First-principles data

RbMo2O2F9 (space group P2/c, #13) by r2SCAN+rVV10 => first-neighbor distance r(Mo–O) 1.66 angstrom, first-neighbor distance r(Mo–F) 1.86 angstrom, first-neighbor distance r(Rb–F) 2.86 angstrom
Ag2TaV2Se6 (space group C2/m) by r2SCAN meta-GGA => enthalpy of formation -0.71 eV atom⁻¹
K4Co3F12 (space group C2/m, #12) by r2SCAN+U shifted to the HSE06 gap => calculated energy difference ΔE (absorption onset minus band gap) 1.32 eV, direct absorption edge (α = 10 μm⁻¹) 4.93 eV, α_direct at λ = 589 nm 0.00 per μm, ideal PCE at 0.5 μm absorber thickness (direct transitions only) 0.1 %
Mg6HfO8 (space group Fm-3m, #225) by r2SCAN meta-GGA => shear modulus 99.9 GPa, Young's modulus (Y) 241 GPa, Poisson's ratio ν 0.21, ρ 4.78 g/cm3, modulus of hydrostatic compression 138 GPa, universal elastic anisotropy index 0.38
Li2MnTiO4 (space group I-4m2, #119) by r2SCAN+U => average Bader charge of Li 0.90 e, average Bader charge of Mn 1.50 e, average Bader charge of Ti 2.37 e, average Bader charge of O -1.42 e
Na2CuV2O4F6·2H2O (space group P21/c, #14) by r2SCAN+U => 3d-projected electron count per Cu site in the occupied bands 9.1, occupied Cu 3d band centre relative to the VBM -2.86 eV, 3d-projected electron count per V site in the occupied bands 2.8, occupied V 3d band centre relative to the VBM -3.37 eV, 2p-projected electron count per O site in the occupied bands 4.8, occupied O 2p band centre relative to the VBM -2.75 eV
ScNb2Mn3 (space group P4/mmm, #123) by r2SCAN meta-GGA => imaginary part of the interband dielectric function at 3 eV 13, imaginary part of the interband dielectric function at 5 eV 9.9
Ta2Fe3Ga (space group P63/mmc, #194) by r2SCAN meta-GGA => volume scaling exponent of the magnetic moment 1.87, modulus of hydrostatic compression 186 GPa
Mn2O3(OH) (space group Pmc21, #26) by r2SCAN+U => magnetic moment 0.00 Bohr magnetons per atom
Zr6Co2Sn (space group Immm) by r2SCAN meta-GGA => DOS at E_F 0.99 per eV per atom
ScMg2Zn (space group Cmcm) by r2SCAN meta-GGA => 3d-projected electron count per Sc site in the occupied bands 2.3, scandium 3d band centre (filled states only, Fermi level at zero) -1.14 eV, 3d-projected electron count per Zn site in the occupied bands 10, zinc 3d band centre (filled states only, Fermi level at zero) -7.09 eV
Ca2ScVO6 (space group P21/c) by r2SCAN meta-GGA => avg. Bader vol. (Ca) 11.4 Å^3, avg. Bader vol. (Sc) 8.1 Å^3, avg. Bader vol. (V) 6.1 Å^3, avg. Bader vol. (O) 12.8 Å^3